Calculated properties

formula & symmetry & case & theory & theoretical band gap E$_{g}$ [eV] & observed \\
\hline
RhCu$_{6}$Ag$_{2}$ & Imm2 & - & hybrid DFT (HSE06) & 0.00 & - \\
SrAg$_{2}$GeS$_{4}$ & Pmn2$_{1}$ & (110) face, 10.6 Å film & DFT (PBEsol) & 1.51 & bulk SrAg2GeS4 (tetragonal): band gap 1.73 eV \\
SrPdTe & P$\bar{6}$m2 & (11$\bar{2}$0) face, 4.6 Å film & sX-LDA & 1.59 & - \\
BaSbAs & P3m1 & (11-20) surface, 9.6 Å film & hybrid DFT (HSE06) & 0.00 & - \\
RhAsTe & - & (001)-oriented film, about 12 Å thick, with Bi for the outermost As & HISS & 0.63 & - \\
MgCo4Sn6 & I-42m & (001) surface, 14.0 Å film & DFT (r2SCAN) & 0.00 & - \\
Sn2PN3 & P21 & - & hybrid DFT (HSE06) & 0.49 & - \\
Y$_{4}$Al$_{5}$Zn & Amm2 & - & DFT (r2SCAN) & 0.00 & - \\
Fe$_{4}$PdNi$_{5}$ & Pmmm & (110) face, 8.2 Å film & DFT (PBEsol) & 0.00 & - \\
In$_{5}$SnSb$_{2}$AsTe & P1 & - & hybrid DFT (HSE06) & 0.20 & - \\
Al$_{4}$Si & I4/m & - & hybrid DFT (HSE06) & 0.00 & - \\
silicon diselenide (SiSe$_{2}$) & P$\bar{4}$m2 & nanosheet, 2 layers & SCAN+rVV10 & 1.40 & bulk SiSe2 (phase not stated): band gap 2.4 eV \\
Co2Ag3Cu3 & C2/m & - & vdW-DF2 & 0.00 & - \\
SnPt2O6 & C2/m & sheet, 1 layer & HISS+SOC & 4.49 & - \\
Ba$_{2}$PN$_{3}$ & P$\bar{1}$ & (001) face, 6.3 Å film & hybrid DFT (HSE06) & 0.99 & - \\
FrRbMnF$_{6}$ & F$\bar{4}$3m & - & hybrid DFT (HSE06) & 5.60 & - \\